crystal, symmetry, functional, remark, average vF [10⁵ m/s]
WMo, Fd-3m, AM05, doubtful, 4.909